Computed values

Formula	System	Theory	Remark	Zr 3d5/2 binding energy (referenced to the vacuum level of the adsorbate-free surface, calibrated to one measured line) [eV]
pristine monoclinic ZrO2(-111)	surface Zr atom (bonded to 6 O, and to Cl of the adsorbate; 1.3 Å below the adsorbate-free surface's top heavy atom) beside reacted HCl (split into Cl (on Zr) and H (on O)), coverage 0.75 per nm²	PBEsol ΔSCF on r2SCAN+rVV10 geometries	its lab check passed, but had no case like this; its calibration, in a metal, may not carry over; other products may be lower; less sure for a transition metal in a compound	186.48